Computed values

* ZrNiAl-type YPdAl, -1% equibiaxial strain in (11-20): PBEsol density of states within about 0.2 eV of the Fermi level 0.720 states/eV per atom
* monoclinic TiNbNi2Si4 (space group P2/m, no. 10): r2SCAN density of states within about 0.2 eV of the Fermi level 0.508 states/eV per atom
* cubic Cu3SbS4 (space group I-43m, no. 217), at the lattice parameters of Na3SbS4: LDA density of states within about 0.2 eV of the Fermi level 0.594 states/eV per atom
* tetragonal Fe2CoNi (space group P4/mmm, no. 123): PBE density of states within about 0.2 eV of the Fermi level 1.220 states/eV per atom, spin polarisation near the Fermi level -75.48 %, largest spin moment on one atom 2.761 μB
* hexagonal MoReS2Se2 (space group P-6m2, no. 187), -0.8% equibiaxial strain in (0001): r2SCAN density of states within about 0.2 eV of the Fermi level 0.341 states/eV per atom
* Fe7W (space group Im-3m), +2.25% shear strain between [110] and [001]: PBEsol density of states within about 0.2 eV of the Fermi level 0.600 states/eV per atom, spin polarisation near the Fermi level 6.28 %, largest spin moment on one atom 2.409 μB, energy relative to the unstrained cell 2.700 meV/atom, shear stress 3.322 GPa
* cubic LuVO3 (space group Pm-3m, no. 221): PBEsol density of states within about 0.2 eV of the Fermi level 0.529 states/eV per atom, spin polarisation near the Fermi level 20.10 %
* CuSn3O4 (space group P4mm), at 3 GPa: PBE+U density of states within about 0.2 eV of the Fermi level 0.053 states/eV per atom, spin polarisation near the Fermi level -42.55 %, largest spin moment on one atom 0.639 μB
* cubic InTiO3 (space group Pm-3m, no. 221): r2SCAN density of states within about 0.2 eV of the Fermi level 0.263 states/eV per atom, shear modulus (Hill average) 77.24 GPa, Young's modulus (Hill average) 204.7 GPa, elastic constant C11 316.9 GPa, elastic constant C12 134.0 GPa, elastic constant C44 68.99 GPa
* monoclinic Li3Al2Bi2 (space group C2/m, no. 12): vdW-DF density of states within about 0.2 eV of the Fermi level 0.262 states/eV per atom
* Pb2ZrNbO6 (space group P4/mmm): PBE density of states within about 0.2 eV of the Fermi level 0.396 states/eV per atom
* orthorhombic MnFePtCo5 (space group Pmmm, no. 47), uniaxial strain ε = -3.6% along [001]: BLYP density of states within about 0.2 eV of the Fermi level 1.540 states/eV per atom, spin polarisation near the Fermi level 2.64 %, largest spin moment on one atom 2.452 μB
* hexagonal HfAgSn (space group P-62m, no. 189): r2SCAN density of states within about 0.2 eV of the Fermi level 0.752 states/eV per atom
* SnSSe (space group P63mc): r2SCAN density of states within about 0.2 eV of the Fermi level 0.339 states/eV per atom
* trigonal TiS2 (space group P-3m1, no. 164): r2SCAN density of states within about 0.2 eV of the Fermi level 0.103 states/eV per atom
* TiSeTe (space group P-6m2), on the lattice of MoSeTe: PBE density of states within about 0.2 eV of the Fermi level 0.720 states/eV per atom
* cubic IrSi2 (space group Fm-3m, no. 225), +2.4% strain along [001], no Poisson relaxation: optB88-vdW density of states within about 0.2 eV of the Fermi level 0.393 states/eV per atom, mean Fermi velocity 7.071 10⁵ m/s, energy relative to the unstrained cell 5.129 meV/atom, uniaxial stress, positive in tension 4.151 GPa
* hexagonal CaPt5 (space group P6/mmm, no. 191), +2% biaxial strain in (11-20), no Poisson relaxation: PBEsol density of states within about 0.2 eV of the Fermi level 0.623 states/eV per atom, energy relative to the unstrained cell 19.82 meV/atom, mean in-plane stress, positive in tension 8.471 GPa
* Pt2GeSi (space group Pmc21), +1.6% uniaxial strain along [100], other dimensions held: PBEsol density of states within about 0.2 eV of the Fermi level 0.236 states/eV per atom, energy relative to the unstrained cell 2.826 meV/atom, uniaxial stress, positive in tension 3.762 GPa
* tetragonal CoNiAl2 (space group P4/mmm, no. 123), at p = 1.5 GPa: PBEsol density of states within about 0.2 eV of the Fermi level 0.549 states/eV per atom, mean Fermi velocity 3.855 10⁵ m/s
* monoclinic ordered CoGe0.4Si0.6 (space group C2/m, no. 12): LDA density of states within about 0.2 eV of the Fermi level 0.716 states/eV per atom, spin polarisation near the Fermi level -4.59 %, largest spin moment on one atom 0.408 μB
* rock salt YBi: TPSS density of states within about 0.2 eV of the Fermi level 0.148 states/eV per atom
* orthorhombic ordered Ga0.5Al0.5Bi (space group Pmc2_1, no. 26): rSCAN (remark: doubtful) density of states within about 0.2 eV of the Fermi level 0.021 states/eV per atom
* cubic NaAu2 (space group Fd-3m, no. 227): LDA (VWN) density of states within about 0.2 eV of the Fermi level 0.233 states/eV per atom